| crystal | space group | method | result |
|---|---|---|---|
| Ce2Co12P7 | P-6 | r²SCAN | crystal density 7.88 g/cm3; energy relative to competing phases 2 meV per atom; E_coh per atom 4.91 eV/atom; N(EF) 0.43 per eV per atom |
| monoclinic F5GaNi | C2, #5 | r²SCAN+U | crystal density 4.73 g/cm3; energy relative to competing phases 13 meV per atom |
| orthorhombic BY | Cmcm, #63 | r²SCAN | crystal density 4.52 g/cm3; E_coh per atom 5.59 eV/atom; N(EF) 0.464 per eV per atom |
| monoclinic N5Ti4Y | P21/m, #11 | r²SCAN | crystal density 5.60 g/cm3; energy relative to competing phases 83 meV per atom; E_coh per atom 6.54 eV/atom; N(EF) 0.38 per eV per atom |
| Sc2InN2 | Pmmn | r²SCAN | crystal density 5.30 g/cm3; energy relative to competing phases 31 meV per atom; E_coh per atom 5.72 eV/atom; N(EF) 0.13 per eV per atom |
| tetragonal MnNb4Te4 | P4/m, #83 | r²SCAN | crystal density 5.49 g/cm3; energy relative to competing phases -15 meV per atom; E_coh per atom 4.72 eV/atom; N(EF) 0.24 per eV per atom |
| triclinic CrGaGeS5 | P-1, #2 | r²SCAN+rVV10 | crystal density 3.72 g/cm3; energy relative to competing phases 54 meV per atom; E_coh per atom 3.97 eV/atom |
| tetragonal NbPdZn2 | P4/mmm, #123 | r²SCAN | crystal density 8.96 g/cm3; energy relative to competing phases 275 meV per atom; E_coh per atom 3.49 eV/atom; N(EF) 0.75 per eV per atom |